1. LiLu2RuO6 [P21/c, #14]: DFT (r2SCAN) mean atomic volume 11 Å3/atom